Formula; Space group; System; Theory; WF [eV]
Ga₃Mg₂Pd₂; -; (001)-oriented slab, about 12 Å thick, orientation given in the ordered crystal's axes, with indium in place of the outermost gallium; hybrid DFT (HSE06); 3.86
CoCuPt₂; -; (110)-oriented slab, thickness ~8 Å, Rh replacing the outermost Co atoms; vdW-DF2; 5.58
Al₂NbPt₃ (101); P4/mmm; t_film = 8.2 Å; DFT (PBEsol); 4.56
IrPt₄Sc₅ (101); P4/mmm; t_film = 12.8 Å; r²SCAN+SOC; 3.64